Simulation summary

1. Ni2MnRhSe8 in #12: DFT (r2SCAN) (remark: not the ground state; doubtful: it includes the strain energy of another functional's geometry) energy of mixing from RhNi3Se8 and RhMn3Se8 in the P-3m1 structure 15.46 meV/atom
2. TaPd2 in Immm, Cr substituting for Pd, 1 in 18: DFT (r2SCAN) lattice constant a 2.860 Å, lattice constant b 3.868 Å, lattice constant c 8.445 Å, mean distance from the doped site to its 12 nearest neighbours 2.801 Å, change in volume per atom 0.219 %
3. Zn3Ga2Ge3N8 in Cmm2: hybrid DFT (HSE06) density of states within about 0.4 eV of the Fermi level 0.004 states/eV per atom
4. Cu3CaSr2O6 in #12: DFT-PBEsol formation energy -1.80 eV/atom